Relaxed structures from a DFT study of BAs (F-43m); under a constant hydrostatic pressure of 4 GPa, in tension along [111]

They can include metastable forms, forms that only their symmetry keeps from distorting, and reference structures, such as a clean host or a free molecule. Many lattices were held, and may come from another functional.

The crystal (BAs), relaxed in r2SCAN with its tensile strain held at 1% and its other strains free, under a hydrostatic pressure of 4 GPa:
{"group": "R3m", "cell": {"a": 3.35, "c": 8.298}, "sites": [["As", "3a", 0, 0, 0.7503], ["B", "3a", 0, 0, 0.9997]]}

The crystal (BAs), relaxed in r2SCAN with its tensile strain held at 2.5% and its other strains free, under a hydrostatic pressure of 4 GPa:
{"group": "R3m", "cell": {"a": 3.346, "c": 8.421}, "sites": [["As", "3a", 0, 0, 0.2493], ["B", "3a", 0, 0, 0.0007]]}

The crystal (BAs), relaxed in r2SCAN with its tensile strain held at 5% and its other strains free, under a hydrostatic pressure of 4 GPa:
{"group": "R3m", "cell": {"a": 3.339, "c": 8.626}, "sites": [["As", "3a", 0, 0, 0.2489], ["B", "3a", 0, 0, 0.0011]]}

The crystal (BAs), relaxed in r2SCAN with its tensile strain held at 7.5% and its other strains free, under a hydrostatic pressure of 4 GPa:
{"group": "R3m", "cell": {"a": 3.334, "c": 8.832}, "sites": [["As", "3a", 0, 0, 0.2489], ["B", "3a", 0, 0, 0.0011]]}

The crystal (BAs), relaxed in r2SCAN with its tensile strain held at 10% and its other strains free, under a hydrostatic pressure of 4 GPa:
{"group": "R3m", "cell": {"a": 3.33, "c": 9.037}, "sites": [["As", "3a", 0, 0, 0.7508], ["B", "3a", 0, 0, 0.9992]]}

The crystal (BAs), relaxed in r2SCAN with its tensile strain held at 12.5% and its other strains free, under a hydrostatic pressure of 4 GPa:
{"group": "R3m", "cell": {"a": 3.328, "c": 9.242}, "sites": [["As", "3a", 0, 0, 0.2499], ["B", "3a", 0, 0, 0.0001]]}

The crystal (BAs), relaxed in r2SCAN with its tensile strain held at 17.5% and its other strains free, under a hydrostatic pressure of 4 GPa:
{"group": "R3m", "cell": {"a": 3.325, "c": 9.653}, "sites": [["As", "3a", 0, 0, 0.7472], ["B", "3a", 0, 0, 0.0028]]}

The crystal (BAs), relaxed in r2SCAN with its tensile strain held at 20% and its other strains free, under a hydrostatic pressure of 4 GPa:
{"group": "R3m", "cell": {"a": 3.324, "c": 9.859}, "sites": [["As", "3a", 0, 0, 0.2559], ["B", "3a", 0, 0, 0.9941]]}

The crystal (BAs), relaxed in r2SCAN with its tensile strain held at 15% and its other strains free, under a hydrostatic pressure of 4 GPa:
{"group": "R3m", "cell": {"a": 3.326, "c": 9.448}, "sites": [["As", "3a", 0, 0, 0.7489], ["B", "3a", 0, 0, 0.0011]]}

The crystal (BAs), relaxed in PBEsol with its tensile strain held at 1% and its other strains free, under a hydrostatic pressure of 4 GPa:
{"group": "R3m", "cell": {"a": 3.336, "c": 8.264}, "sites": [["As", "3a", 0, 0, 0.7504], ["B", "3a", 0, 0, 0.9996]]}

The crystal (BAs), relaxed in PBEsol with its tensile strain held at 2.5% and its other strains free, under a hydrostatic pressure of 4 GPa:
{"group": "R3m", "cell": {"a": 3.331, "c": 8.387}, "sites": [["As", "3a", 0, 0, 0.7508], ["B", "3a", 0, 0, 0.9992]]}

The crystal (BAs), relaxed in PBEsol with its tensile strain held at 5% and its other strains free, under a hydrostatic pressure of 4 GPa:
{"group": "R3m", "cell": {"a": 3.323, "c": 8.591}, "sites": [["As", "3a", 0, 0, 0.2487], ["B", "3a", 0, 0, 0.0013]]}

The crystal (BAs), relaxed in PBEsol with its tensile strain held at 7.5% and its other strains free, under a hydrostatic pressure of 4 GPa:
{"group": "R3m", "cell": {"a": 3.317, "c": 8.796}, "sites": [["As", "3a", 0, 0, 0.2485], ["B", "3a", 0, 0, 0.0015]]}

The crystal (BAs), relaxed in PBEsol with its tensile strain held at 10% and its other strains free, under a hydrostatic pressure of 4 GPa:
{"group": "R3m", "cell": {"a": 3.314, "c": 9.001}, "sites": [["As", "3a", 0, 0, 0.7514], ["B", "3a", 0, 0, 0.9986]]}

The crystal (BAs), relaxed in PBEsol with its tensile strain held at 12.5% and its other strains free, under a hydrostatic pressure of 4 GPa:
{"group": "R3m", "cell": {"a": 3.31, "c": 9.205}, "sites": [["As", "3a", 0, 0, 0.7508], ["B", "3a", 0, 0, 0.9992]]}

The crystal (BAs), relaxed in PBEsol with its tensile strain held at 15% and its other strains free, under a hydrostatic pressure of 4 GPa:
{"group": "R3m", "cell": {"a": 3.308, "c": 9.41}, "sites": [["As", "3a", 0, 0, 0.2501], ["B", "3a", 0, 0, 0.9999]]}

The crystal (BAs), relaxed in PBEsol with its tensile strain held at 17.5% and its other strains free, under a hydrostatic pressure of 4 GPa:
{"group": "R3m", "cell": {"a": 3.308, "c": 9.614}, "sites": [["As", "3a", 0, 0, 0.2516], ["B", "3a", 0, 0, 0.9984]]}

The crystal (BAs), relaxed in PBEsol with its tensile strain held at 20% and its other strains free, under a hydrostatic pressure of 4 GPa:
{"group": "R3m", "cell": {"a": 3.307, "c": 9.819}, "sites": [["As", "3a", 0, 0, 0.7459], ["B", "3a", 0, 0, 0.0041]]}

The crystal (BAs), relaxed in PBEsol with its tensile strain held at 18.75% and its other strains free, under a hydrostatic pressure of 4 GPa:
{"group": "R3m", "cell": {"a": 3.307, "c": 9.716}, "sites": [["As", "3a", 0, 0, 0.7474], ["B", "3a", 0, 0, 0.0026]]}

The crystal (BAs), relaxed in PBEsol with its tensile strain held at 16.61% and its other strains free, under a hydrostatic pressure of 4 GPa:
{"group": "R3m", "cell": {"a": 3.308, "c": 9.541}, "sites": [["As", "3a", 0, 0, 0.2511], ["B", "3a", 0, 0, 0.9989]]}

The crystal (BAs), relaxed in RPBE with its tensile strain held at 1% and its other strains free, under a hydrostatic pressure of 4 GPa:
{"group": "R3m", "cell": {"a": 3.384, "c": 8.381}, "sites": [["As", "3a", 0, 0, 0.7503], ["B", "3a", 0, 0, 0.9997]]}

The crystal (BAs), relaxed in RPBE with its tensile strain held at 2.5% and its other strains free, under a hydrostatic pressure of 4 GPa:
{"group": "R3m", "cell": {"a": 3.379, "c": 8.505}, "sites": [["As", "3a", 0, 0, 0.7507], ["B", "3a", 0, 0, 0.9993]]}

The crystal (BAs), relaxed in RPBE with its tensile strain held at 5% and its other strains free, under a hydrostatic pressure of 4 GPa:
{"group": "R3m", "cell": {"a": 3.374, "c": 8.713}, "sites": [["As", "3a", 0, 0, 0.249], ["B", "3a", 0, 0, 0.001]]}

The crystal (BAs), relaxed in RPBE with its tensile strain held at 7.5% and its other strains free, under a hydrostatic pressure of 4 GPa:
{"group": "R3m", "cell": {"a": 3.368, "c": 8.92}, "sites": [["As", "3a", 0, 0, 0.7511], ["B", "3a", 0, 0, 0.9989]]}

The crystal (BAs), relaxed in RPBE with its tensile strain held at 10% and its other strains free, under a hydrostatic pressure of 4 GPa:
{"group": "R3m", "cell": {"a": 3.364, "c": 9.128}, "sites": [["As", "3a", 0, 0, 0.2492], ["B", "3a", 0, 0, 0.0008]]}

The crystal (BAs), relaxed in RPBE with its tensile strain held at 12.5% and its other strains free, under a hydrostatic pressure of 4 GPa:
{"group": "R3m", "cell": {"a": 3.362, "c": 9.335}, "sites": [["As", "3a", 0, 0, 0.7501], ["B", "3a", 0, 0, 0.9999]]}

The crystal (BAs), relaxed in RPBE with its tensile strain held at 17.5% and its other strains free, under a hydrostatic pressure of 4 GPa:
{"group": "R3m", "cell": {"a": 3.359, "c": 9.75}, "sites": [["As", "3a", 0, 0, 0.7471], ["B", "3a", 0, 0, 0.0029]]}

The crystal (BAs), relaxed in RPBE with its tensile strain held at 15% and its other strains free, under a hydrostatic pressure of 4 GPa:
{"group": "R3m", "cell": {"a": 3.36, "c": 9.543}, "sites": [["As", "3a", 0, 0, 0.2513], ["B", "3a", 0, 0, 0.9987]]}

The crystal (BAs), relaxed in RPBE with its tensile strain held at 20% and its other strains free, under a hydrostatic pressure of 4 GPa:
{"group": "R3m", "cell": {"a": 3.358, "c": 9.958}, "sites": [["As", "3a", 0, 0, 0.2562], ["B", "3a", 0, 0, 0.9938]]}
